## MgRuSb in P4/nmm
r2SCAN meta-GGA results
mean Mg Bader volume: 6.4 Å^3
mean Ru Bader volume: 21.3 Å^3
mean Sb Bader volume: 31.0 Å^3